Computed values

[HSEsol] magnesium zirconium nitride (MgZr3N) [Pmmm, No. 47], neutral vacancy on the N sublattice, supercell size: 30 atoms: density of states within about 0.4 eV of the Fermi level = 0.507 states/eV per atom